Simulation summary

compound, system, theory, remark, result
N_O-H complex near the a-Al₂O₃/a-In₃GaZn₂O₈ interface, "a-In₃GaZn₂O₈ side of interface 1, d = 0.1 Å", r2SCAN, one site in one model; one charge is only metastable; the glass itself may hold the carrier; includes a wider rearrangement of the stack; the same calculation in HSE06 missed its lab check, transition level above valence band of amorphous In3GaZn2O8 (+2/+1) 1.54 eV
indium on the hafnium site near the interface of a-HfO₂ on a-In₃GaZn₂O₈, "distance to interface 2 = 1.2 Å, in a-HfO₂, O coordination number 6", TASK, one site in one model; a metastable level in HSE06; the same calculation in HSE06 missed its lab check, transition level above valence band of amorphous In3GaZn2O8 (0/-1) 0.09 eV